Calculated properties

According to rigid-ion Morse (force field), Ba2ZrTiO6 (space group P4/mmm) (+1% uniaxial strain along [110]) has a V/N of 14 Å³ per atom.